## phosphorus-doped GaSe with a dopant concentration of 10^20.5 cm⁻³, annealed at 500 °C after growth at 500 °C, an anion share of 1 and a hydrogen partial pressure of 10^0 bar
r2SCAN results
remark: an upper limit
base-10 logarithm of the compensating charge per cubic centimeter: 12